Calculated properties

crystal  space group  method  result
Sr$_2$Rh$_3$PdAs$_4$  P$\bar{4}$m2  DFT (r2SCAN)  C$_{11}$ 166 GPa; C$_{12}$ 72.8 GPa; C$_{13}$ 92.7 GPa; C$_{33}$ 164 GPa; C$_{44}$ 47.9 GPa; C$_{66}$ 17.5 GPa
KCeZnTe3  Cmcm  r2SCAN+rVV10  enthalpy of formation -1.27 eV/atom
SbSeI  P21/m  r2SCAN+rVV10 shifted to the HSE06 gap  589 nm refractive index for polarization 19° off the c-axis 3.52; refractive index at 589 nm in a direction 17° from the a axis 3.96; n$_b$(589 nm) 4.61
CsNpSbO6  Imma  DFT (r2SCAN)  nearest-neighbour Sb–O distance 1.96 Å; nearest-neighbour Np–O distance 2.04 Å; nearest-neighbour Cs–O distance 3.20 Å